Calculated properties

| Crystal | Space group | Case | Method | Remark | Change in the work function from the clean surface's [eV] |
|---|---|---|---|---|---|
| Co | Fm-3m | adsorbed atomic F on the (111) surface, F in a mid-terrace hcp site on unreconstructed vicinal (332), coordinated to 3 terrace Co, close-packed B-type steps (triangular microfacet), terrace width 11.3 Å, one F per 7.3 Å of step | PBEsol | converged only to about 0.04 eV | 0.08 |